Simulation summary

formula & symmetry & functional & DOS at EF with SOC [per eV per atom] \\
\hline
Ba1 Ga4 Ir1 & Pmma, No. 51 & DFT-r2SCAN & 0.34 \\